Simulation summary

## triclinic lithium niobium oxide Li8Nb2O9 (#2), oxygen self-interstitial (O_i)
HSE06 results
transition level above valence band (+2/+1): 1.16 eV
transition level below conduction band (+2/+1): 3.78 eV
transition level above valence band (+1/0): 1.36 eV
transition level below conduction band (+1/0): 3.58 eV
transition level above valence band (0/-1): 1.84 eV
transition level below conduction band (0/-1): 3.10 eV

## monoclinic TiGe2O6 (#15), germanium on the titanium site (Ge_Ti)
r2SCAN with HSE06 band edges results
remark: further charges may be stable
transition level above valence band (+1/0): 1.00 eV
transition level below conduction band (+1/0): 4.12 eV

## HfZrO4 (P21), Al on Zr's site
r2SCAN with HSE06 band edges results
remark: further charges may be stable
transition level above valence band (+1/-1): 1.17 eV
transition level below conduction band (+1/-1): 4.54 eV

## cubic magnesium mercury selenide MgHg3Se4 (#215), selenium self-interstitial (Se_i)
r2SCAN+rVV10 with HSE06 band edges results
remark: further charges may be stable
transition level above valence band (+4/+2): 0.09 eV
transition level below conduction band (+4/+2): 0.68 eV
transition level above valence band (+2/+1): 0.27 eV
transition level below conduction band (+2/+1): 0.49 eV
transition level above valence band (+1/0): 0.30 eV
transition level below conduction band (+1/0): 0.46 eV